Calculated properties

Formula	Case	Method	Remark	Result
Al-doped Σ5 (001) twist grain boundary of bcc Mo	replacing Mo, 2.01 solute atoms per nm²	r2SCAN	-	nearest-neighbour Al–Mo spacing (minimum) 2.56 Å; increase in normal expansion over the pure, solute-free grain boundary -0.01 Å
aqueous conversion of [Zn(HO2)(OH)(H2O)3] (distorted trigonal bipyramidal, singlet, ligand bound by 1 O, protonated at O) to [Zn(H2O2)(OH)2(H2O)] (tetrahedral, singlet, ligand bound by 1 OH, protonated at O and coordinated O)	balanced by liquid water; ligand, in any protonation state: peroxide	r²SCAN-D4/SMD//B3LYP-D4 with no outer waters	not checked against measurements	ΔG⦵ at 25 °C 5.8 kJ/mol